Simulation summary

With r²SCAN, we obtain for In [Immm] a reflectance R at λ = 589 nm of 88.42 %, a n at 589 nm of 1.228, an optical extinction coefficient at a wavelength of 589 nm of 6.119, a n at 193 nm of 0.123 and an optical extinction coefficient at a wavelength of 193 nm of 1.870. Experiment gives In (I4/mmm) a refractive index of 1.76 (at 1000 nm). With MVS, we obtain for Au (-0.75% (111) biaxial strain) a reflectance R at λ = 589 nm of 93.05 %, a n at 589 nm of 0.209, an optical extinction coefficient at a wavelength of 589 nm of 3.249, a n at 193 nm of 1.356 and an optical extinction coefficient at a wavelength of 193 nm of 1.203. When unstrained Au (Fm-3m) is measured, the refractive index is 0.21 (at 600 nm, 298 K, bulk sample). With r²SCAN, we obtain for Mn₆BSi₂ [P6̄2m] (FM ordering) (remark: doubtful: two programs disagree under PBEsol) a reflectance R at λ = 589 nm of 53.39 % and an optical extinction coefficient at a wavelength of 589 nm of 3.128. With r²SCAN, we obtain for SrPd₃Cu₂ [P6/mmm] a reflectance R at λ = 589 nm of 58.66 %, a n at 589 nm of 2.883, an optical extinction coefficient at a wavelength of 589 nm of 3.580 and an optical extinction coefficient at a wavelength of 193 nm of 1.370. Calculations on Mg₂Zr₂CoPdIn₂ [P4̄m2] with GGA-PBEsol yield a reflectance R at λ = 589 nm of 52.42 %, a n at 589 nm of 3.136, an optical extinction coefficient at a wavelength of 589 nm of 3.042, a n at 193 nm of 1.350 and an optical extinction coefficient at a wavelength of 193 nm of 2.342. Calculations on Ta₂ZrS₂Se₄ [P3m1] with rev-vdW-DF2 yield a reflectance R at λ = 589 nm of 26.95 %, a n at 589 nm of 3.077, an optical extinction coefficient at a wavelength of 589 nm of 0.477, a n at 193 nm of 1.916 and an optical extinction coefficient at a wavelength of 193 nm of 2.156. With SG4, we obtain for HgSnSTe [I4̄m2] a reflectance R at λ = 589 nm of 60.37 %, a n at 589 nm of 3.749, an optical extinction coefficient at a wavelength of 589 nm of 3.910, a n at 193 nm of 1.311 and an optical extinction coefficient at a wavelength of 193 nm of 1.801. With LDA, we obtain for ε-FeSi [P213] (remark: doubtful: the pseudopotential, basis or grid may have caused an error) a reflectance R at λ = 589 nm of 40.24 %, a n at 589 nm of 3.760, an optical extinction coefficient at a wavelength of 589 nm of 1.584, a n at 193 nm of 3.504 and an optical extinction coefficient at a wavelength of 193 nm of 1.764.